Computed values

- CoFeTiV [No. 216], biaxially strained by +1.6% in the (001) plane: r²SCAN (remark: doubtful) crystal density 6.867 g/cm3, average distance from each atom to its closest neighbor 2.560 Å, smallest first-neighbour distance of vanadium 2.560 Å, longest center-to-vertex distance in the V coordination polyhedron 2.560 Å, strain along the (001) plane normal -0.954 %
- Au4Si3Sb [I4/mmm]: r²SCAN crystal density 10.76 g/cm3, average distance from each atom to its closest neighbor 2.585 Å, unit-cell edge length a 5.382 Å, c lattice constant 10.60 Å, Si-site bond length averaged over the 6 nearest neighbours 2.659 Å
- RuZn7 [No. 225]: r²SCAN crystal density 8.413 g/cm3, average distance from each atom to its closest neighbor 2.691 Å, unit-cell edge length a 7.612 Å, Zn-site bond length averaged over the 12 nearest neighbours 2.691 Å
- EuLaMg2 [No. 225]: GGA-PBEsol crystal density 4.685 g/cm3, average distance from each atom to its closest neighbor 3.393 Å, unit-cell edge length a 7.837 Å, Eu-site bond length averaged over the 8 nearest neighbours 3.393 Å
- Al3Ca2MgPt4 [No. 115]: r²SCAN crystal density 8.484 g/cm3, average distance from each atom to its closest neighbor 2.650 Å
- AuInSe2 [No. 166]: r²SCAN crystal density 7.071 g/cm3, average distance from each atom to its closest neighbor 2.490 Å, unit-cell edge length a 4.074 Å, c lattice constant 23.02 Å, In-site bond length averaged over the 6 nearest neighbours 2.756 Å
- OSiTi3 [No. 221]: GGA-PBEsol crystal density 4.787 g/cm3, average distance from each atom to its closest neighbor 2.178 Å, unit-cell edge length a 4.023 Å, Si-site bond length averaged over the 12 nearest neighbours 2.845 Å
- RaMgSbH [P3m1]: r²SCAN crystal density 5.655 g/cm3, average distance from each atom to its closest neighbor 2.363 Å, unit-cell edge length a 4.815 Å, c lattice constant 5.457 Å, Sb-site bond length averaged over the 3 nearest neighbours 2.829 Å
- Pd6RhW [No. 123]: GGA-PBEsol crystal density 13.26 g/cm3, average distance from each atom to its closest neighbor 2.712 Å, unit-cell edge length a 5.490 Å, c lattice constant 3.844 Å, W-site bond length averaged over the 12 nearest neighbours 2.720 Å
- HfN4Si2V [No. 160]: GGA-PBEsol crystal density 7.787 g/cm3, average distance from each atom to its closest neighbor 1.959 Å, unit-cell edge length a 2.853 Å, c lattice constant 31.01 Å, Si-site bond length averaged over the 6 nearest neighbours 1.966 Å
- Ga2B4N5P [P3m1]: rev-vdW-DF2 crystal density 3.400 g/cm3, average distance from each atom to its closest neighbor 1.740 Å, unit-cell edge length a 2.570 Å, c lattice constant 24.22 Å, average Ga-site bond length (first coordination sphere) 2.462 Å
- Mo3Pd2 [No. 139]: r²SCAN crystal density 10.99 g/cm3, average distance from each atom to its closest neighbor 2.683 Å, unit-cell edge length a 2.683 Å, c lattice constant 21.02 Å, Mo-site bond length averaged over the 12 nearest neighbours 2.793 Å
- GeHf2Si2W [No. 65]: r²SCAN crystal density 11.20 g/cm3, average distance from each atom to its closest neighbor 2.736 Å, unit-cell edge length a 4.335 Å, b 4.336 Å, c lattice constant 10.57 Å, W-site bond length averaged over the 12 nearest neighbours 2.742 Å
- Sn2SiSe3S [Cc]: r²SCAN crystal density 4.332 g/cm3, average distance from each atom to its closest neighbor 2.353 Å, unit-cell edge length a 11.52 Å, b 7.682 Å, c lattice constant 9.605 Å, β (conventional cell) 105.4 °
- Al3Ge3Ir2Rh4 [No. 47]: r²SCAN crystal density 10.98 g/cm3, average distance from each atom to its closest neighbor 2.622 Å, unit-cell edge length a 2.893 Å, b 5.779 Å, c lattice constant 9.903 Å, Ge-site bond length averaged over the 8 nearest neighbours 2.629 Å
- Cu2GeSe3TeZn [No. 8]: GGA-PBEsol crystal density 5.760 g/cm3, average distance from each atom to its closest neighbor 2.411 Å, unit-cell edge length a 8.052 Å, b 7.993 Å, c lattice constant 6.906 Å, β (conventional cell) 125.2 °